First-principles data

Ru (P63/mmc), free-standing 0.94 nm diameter [10-10] nanowire, 24 atoms per repeat; r2SCAN meta-GGA (remark: magnetic here, unlike the bulk, perhaps spuriously); mean change in bond length after relaxation, relative to the as-cut structure -2.0 %; maximum internuclear distance across the wire 8.1 Å
single adsorbed niobium atom on bare (0001)-oriented theta-TaN terminated by its tantalum plane; transition-state theory on RPBE with rev-vdW-DF2's prefactor (remark: the same calculation in r2SCAN+rVV10 missed its lab check on barriers); surface-diffusion hop rate per path, lowest-barrier direction, 25 °C 1.3e+10 s⁻¹; surface-diffusion hop rate per path, lowest-barrier direction, 100 °C 3.4e+10 s⁻¹
the Ir vacancy on Si-terminated MnP-type IrSi(011), ideal cut, lowest-energy termination; r2SCAN meta-GGA (remark: this method missed its lab check on pure metals' adatoms; the perfect crystal would probably distort at 0 K; a lower path may exist; the crystal distorts easily, so it may depend on the cell); barrier height for migration along the [100] direction 2.10 eV; migration barrier perpendicular to [100] 2.73 eV
non-crystalline In–Ga–Zn oxide with [In]:[Ga]:[Zn] = 3:1:2, O atom (bonded to 2 In and 1 Zn; to 4 In without the defect; 1.78 Å from the defect) at an O vacancy (charge +2; the missing O was bonded to 3 In and 1 Zn; nearest metals Zn at 1.9 Å, In at 1.9 Å, In at 2.6 Å, In at 2.9 Å and In at 3.0 Å); r2SCAN meta-GGA (remark: not checked against measurements; a learned potential made the glass; without the cell's charged background, about 0.2 eV higher per unit of positive charge; with the core hole its sign may differ); initial-state O 1s binding energy relative to the average for oxygen in the defect-free film -0.10 eV; O 1s binding energy shift without final-state effects, relative to the same atom in the absence of the defect 0.28 eV
gas-phase dissociative ionization e⁻ + GeEtCl → GeEt⁺ + Cl + 2 e⁻; B2GP-PLYP-D3(BJ)//ωB97X-D3(BJ) (remark: not checked against measurements); thermochemical threshold at 0 K 10.96 eV
gaseous Sc(OMe)3; PBE0-D3(BJ); permanent electric dipole moment 0.01 D; energy of the highest-lying occupied molecular orbital -7.20 eV; calculated E_gap (HOMO-LUMO) 5.87 eV; zero-point vibrational energy (ZPVE) 324.3 kJ mol⁻¹; S⦵(298 K) 473 J/(mol K); harmonic vibrational frequency of the most intense IR band 1214 1/cm
β-Si₃N₄(0001) terminated with 6.0 NH₂ and 6.0 NH groups per nm², reaction N-H* + Si2Cl6 → N-Si(SiCl3)Cl2* + HCl (first ligand exchange; SiCl3 = trichlorosilyl), lateral cell area of 1.50 nm²; ωB97M-V//r²SCAN+rVV10 with a CCSD(T) cluster correction (remark: r2SCAN+rVV10 missed its lab check on barriers; other bonds change too); reverse activation energy from the adsorbed products 1.00 eV; maximum uphill energy along the full pathway through desorption, from any state to any later one 0.72 eV
SiCl₃CH₃* dissociation to CH₃* and SiCl₃* on the silicon-terminated (021) surface of C49-phase TiSi₂ (a < c < b setting); RPBE//rev-vdW-DF2 (remark: the reactant is unbound in this method, so this means little); reaction barrier measured from the adsorbed reactant 2.18 eV
Ru₂Si (Pnma), unsupported (010) film with a thickness of 0.4 nm, made, 2 monolayers, 300 K, transport along [001]; PBEsol + non-self-consistent spin-orbit coupling on rescaled r²SCAN geometries (remark: not checked against measurements; very sensitive to the Fermi level); ballistic conductance normalised to width 1.64 G₀/nm; specific ballistic conductance Gb/A 0.318 ×10¹⁵ S/m²; Sharvin conductance per unit area relative to the bulk value 0.623; bulk-normalized conductivity (CRTA, same τ as bulk) 0.404
3C-SiC:B (F-43m, [B] = 1.5×10²¹ cm⁻³, 3.12% of C sites), regularly spaced neutral dopants, constrained to the pristine r2SCAN cell, no SO coupling; r2SCAN meta-GGA (remark: not checked against measurements); ΔE_VBM (doped minus undoped, host cores aligned) 0.295 eV; unfolded weight at the valence band edge Ev 72 %; B contribution to the valence band maximum 14 %; VBM exchange splitting ΔEex (minority − majority) 0.049 eV; shift of the conduction band minimum on doping, referenced to the host atomic cores 0.075 eV; conduction-band-edge spectral weight after doping 99 %
TiC (Fm-3m), Au migration by the vacancy mechanism, on C's site, paired with a vacancy of C; r2SCAN meta-GGA (remark: this method missed its lab check); Q at fixed vacancy concentration 3.09 eV
the gas-phase reaction [CoBr2]2 → 2 CoBr2; r²SCAN-D4//PBE0-D3(BJ) (remark: not checked against measurements; a ground state's spin is unsure); dissociation enthalpy (T = 298 K) 124.7 kJ mol⁻¹
the reaction MoOCl4* + B* → MoOCl3* + BCl* on Mo(321); r²SCAN+rVV10//rev-vdW-DF2 (remark: this method puts whole depositions too far uphill); ΔEr (each adsorbed species calculated separately) -0.90 eV
HfO₂/SiO₂ dielectric stack on the (001) surface of Si₀.₇₅Ge₀.₂₅ constrained in plane to the Si lattice constant, O atom (bonded to 1 P at 1.63 Å and 1 Si at 1.64 Å with an angle of 151°; bonded to the added P; at the Si0.75Ge0.25/SiO2 interface at the channel's lower face) at a Si dangling bond (backed by two Ge and one O) with P in place of the Si (charge 0; 0.3 Å into the Si0.75Ge0.25 from the Si0.75Ge0.25/SiO2 interface at the channel's lower face) in a stack; PBEsol ΔSCF on HSE06 geometries (remark: atoms' shifts narrowly missed their lab check; one small model of the interface; the alloy is an ordered stand-in); ΔBE of O 1s (reference: mean line inside the a-SiO₂ on top of the channel, defect absent) -0.96 eV; initial-state part of the O 1s shift (relative to the mean line inside the amorphous SiO2 on the channel's upper face without the defect) 0.26 eV; final-state (screening) part of the O 1s shift (relative to the mean line inside the amorphous SiO2 on the channel's upper face without the defect) -1.22 eV
aminated monoclinic HfO2(001), with 3.8 bridging NH2 and 3.8 bridging OH per nm², reaction N-H* + SiMe3(NMe2) → N-SiMe3* + HNMe2 (SiMe3(NMe2) = (dimethylamino)trimethylsilane), 1.06 nm² cell, gas at 10 Pa; transition-state theory on optB88-vdW//r²SCAN+rVV10 (remark: r2SCAN+rVV10 missed its lab check on sticking probabilities; a lower path may exist; the slab has a lower form); Arrhenius activation energy referenced to the adsorbed state at 250 °C 1.52 eV; log10 of the rate constant from the adsorbed state in s⁻¹ at 250 °C -3.8; log10(k_rev/s⁻¹) at 250 °C -4.1; log10 of the reaction probability per surface collision at 250 °C -14.4
the reaction MoH2(Cp)* → MoH(Cp)* + H* on Si-terminated tetragonal MoSi2(112); rev-vdW-DF2; stretched Mo-H bond length in the TS geometry (bond breaking) 2.21 Å; absolute value of the transition-state imaginary frequency, frozen slab 363 1/cm; total net Bader charge of the adsorbed species in the TS geometry -0.26 e